Simulation summary

Formula  Space group  Theory  K0 [GPa]
Mg4Ag5Sn intermetallic  #123  DFT-r2SCAN  72
MgPt5Al2  I4/mmm  DFT-r2SCAN  197